Computed values

[DFT-r2SCAN] MgZnSiO4 in Imma, orthorhombic, neutral O_{i} defect, 28-atom cell: calculated max. energy gap near EF = 3.808 eV, calculated occupied-unoccupied gap = 3.808 eV
[DFT-HSE06] Mg3CdS4 in R3m, rhombohedral, under -1.5% of biaxial strain in the (111) plane: calculated max. energy gap near EF = 3.845 eV, calculated occupied-unoccupied gap = 3.845 eV
[DFT (LDA)] YSc3In2N6 in Pmm2, orthorhombic, neutral N_{i} defect, 24-atom cell: calculated max. energy gap near EF = 0.436 eV, calculated occupied-unoccupied gap = 0.000 eV
[DFT-r2SCAN] wurtzite aluminium nitride in P6_3mc, hexagonal, S_{N} defect, 1 in 24: calculated max. energy gap near EF = 4.625 eV, calculated occupied-unoccupied gap = 0.000 eV; vs experimental value: undoped AlN (wurtzite, P63mc): band gap = 6.2 eV (298 K)